| Formula | System | Functional | Remark | log10 of the equilibrium site occupancy (fraction of sites) by the intact molecule at 250 °C, neglecting reactions |
|---|---|---|---|---|
| bare W(110) | (cyclopentadienyl)tris(dimethylamido)hafnium adsorbed on a full inhibitor layer of N,N-dimethylaniline (bound by PhNMe2 → C8H10N* + ½ H2; 2.0 per nm²), less one molecule per cell,, 1.48 nm² cell, gas at 10 Pa | transition-state theory on rev-vdW-DF2//r2SCAN+rVV10 | not checked against measurements; with estimated vibrations | -2.0 |
| amorphous SiO2 surface with a Si-CH3 density of 4.1 nm⁻² | aniline adsorbed, at a gas pressure of 10 Pa, in a 1.45 nm² simulation cell | transition-state theory on rev-vdW-DF2//r2SCAN+rVV10 | not checked against measurements; one patch of a glass that a learned potential made; the slab may have a lower form | -6.3 |
| amorphous Si3N4 with 4.3 NH2 and 4.3 NH per nm² | acetic acid adsorbed, 1.16 nm² cell, gas at 10 Pa | transition-state theory on optB88-vdW//r2SCAN+rVV10 | not checked against measurements; one patch of a glass that a learned potential made; the slab has a lower form | -4.4 |
| amorphous Al2O3 surface with an OH density of 7.2 nm⁻² | 1-hexene adsorbed, at a gas pressure of 10 Pa, in a 1.11 nm² simulation cell | transition-state theory on optB88-vdW//r2SCAN+rVV10 | not checked against measurements; one patch of a glass that a learned potential made; the slab has a lower form | -4.8 |
| bare Ru(0001) slab | methoxo(methyl)bis(methylcyclopentadienyl)hafnium adsorbed on a full inhibitor layer of 3-hexyne (bound by hexyne → C6H9* + ½ H2; 3.2 per nm²), less one molecule per cell,, at a gas pressure of 10 Pa, in a 1.57 nm² simulation cell | transition-state theory on optB88-vdW//r2SCAN+rVV10 | not checked against measurements; with estimated vibrations | -8.0 |
| bare (100) face of TiN | (2,4-dimethylpentadienyl)(ethylcyclopentadienyl)ruthenium adsorbed on a full inhibitor layer of trimethoxy(propyl)silane (bound by Si(nPr)(OMe)3 → SiC5H13O2* + CH3O*; 1.7 per nm²), at a gas pressure of 10 Pa, in a 1.78 nm² simulation cell | transition-state theory on r2SCAN+rVV10 | not checked against measurements; its electronic state is in doubt; with estimated vibrations | -9.6 |